DFT results

- aqueous [WO2(C4H3O5)(OH)]²⁻, distorted octahedral, singlet, ligand bound by 1 alcohol O and 2 carboxyl O; ligand, in any protonation state: L-malate: ωB97M-V/SMD//B3LYP-D4 with no outer waters Wiberg bond order from W to the ligand's alcohol O 0.71, Wiberg bond order from W to the ligand's carboxyl O 0.28, lowest Wiberg bond order from W to oxo 1.56, highest Wiberg bond order from W to oxo 1.59, Wiberg bond order from W to hydroxide 0.76